Computed values

Compound & Space group & Case & Functional & Remark & Result & experiment \\
\hline
Li2PbWO6 & P4/m & on the lattice of Li2TiWO6 & PBEsol & - & mean electron mass 0.28 electron masses & - \\
Hf2ZrTiO8 & C222 & - & GW (G₀W₀@PBEsol) & - & computed smallest direct gap 4.914 eV & - \\
ordered CrZr0.5Ti0.5N2 & No. 25 & - & LDA & doubtful: it includes the strain energy of another functional's geometry & energy of formation -1.38 eV per atom & - \\
ordered GeS0.25Se0.25Te0.5 & - & two-dimensional (2D) nanosheet, strained +1% along both in-plane axes & rev-vdW-DF2 & - & computed smallest direct gap 0.700 eV & - \\
HfMoTi2O8 & No. 3 & - & PBEsol & - & net moment 0.15 μB per atom & - \\
CuIn2O4 & No. 227 & - & r2SCAN & - & energy of formation -1.36 eV per atom & - \\
anatase-type tin dioxide & - & (001)-plane biaxial strain: +1.2% & PBEsol & - & lattice constant a 4.063 Å; lattice constant c 10.13 Å; density 5.986 g/cm³; mean distance to the nearest neighbour 2.070 Å; shortest distance from O to its first shell of neighbours 2.070 Å; longest distance from O to its first shell of neighbours 2.083 Å & unstrained SnO2 (tetragonal, P42/mnm): density 7 g/cm³ \\
orthorhombic molybdenum trioxide & - & - & LDA & - & energy of formation -2.08 eV per atom & formation enthalpy -180.3 kcal/mol (orthorhombic MoO3 type, 298 K) \\